a-HfO2 with an OH site density of 6.7 sites/nm², reaction HfCl4 → HfCl3* + Cl* at a full inhibitor layer of butylamine (bound by BuNH2 + OH* → C4H10N* + H2O; 4.2 per nm²), at a gas pressure of 10 Pa, in a 1.19 nm² simulation cell / transition-state theory on rev-vdW-DF2//r²SCAN+rVV10 (remark: not checked against measurements; from a constrained structure, not a true saddle; one patch of a glass that a learned potential made; other bonds change too; with estimated vibrations) / base-10 logarithm of the reverse rate coefficient in s⁻¹ at 250 °C 7.6 / lg(rf / s⁻¹) per site, reverse reaction excluded, T = 250 °C 4.1
a-Al2O3 with an OH site density of 7.2 sites/nm², reaction [C4H9O3P]H* + Hf(NMe2)4 → [C4H9O3P]Hf(NMe2)3* + HNMe2 (Hf(NMe2)4 = tetrakis(dimethylamido)hafnium) at a full inhibitor layer of butylphosphonic acid (bound by BuPO3H2 + OH* → PC4H10O3* + H2O; 5.4 per nm²), at a gas pressure of 10 Pa, in a 1.11 nm² simulation cell / transition-state theory on HSE06-D3(BJ)//r²SCAN+rVV10 (remark: not checked against measurements; a chelated product may be lower; a product has no bond to the surface, and might desorb; from a constrained structure, not a true saddle; one patch of a glass that a learned potential made; other bonds change too; the reference layer relaxed to a lower form; the slab has a lower form; the top may be a constrained point on the way into the layer; with estimated vibrations) / base-10 logarithm of the reverse rate coefficient in s⁻¹ at 250 °C 0.2
W (110), bare, reaction HfCp(NMe2)3 → C11H22HfN3* + H* (by C-H scission; HfCp(NMe2)3 = (cyclopentadienyl)tris(dimethylamido)hafnium) at a full inhibitor layer of ethanol (bound by EtOH → C2H5O* + ½ H2; 6.7 per nm²), at a gas pressure of 10 Pa, in a 1.48 nm² simulation cell / transition-state theory on rev-vdW-DF2//r²SCAN+rVV10 (remark: not checked against measurements; a product has no bond to the surface, and might desorb; an unconfirmed saddle; with estimated vibrations) / base-10 logarithm of the reverse rate coefficient in s⁻¹ at 250 °C -1.1
clean TiN (100) facet, reaction Ru(EtCp)2 → C14H17Ru* + H* (by C-H scission, on the surface's metal atoms; Ru(EtCp)2 = bis(ethylcyclopentadienyl)ruthenium) at a full inhibitor layer of acetylacetone (enol) (bound by Hacac → C5H7O2* + ½ H2; 3.4 per nm²), less one molecule per cell,, at a gas pressure of 10 Pa, in a 1.78 nm² simulation cell / transition-state theory on r²SCAN+rVV10 (remark: not checked against measurements; a product has no bond to the surface, and might desorb; its electronic state is in doubt; with estimated vibrations) / base-10 logarithm of the reverse rate coefficient in s⁻¹ at 250 °C 9.5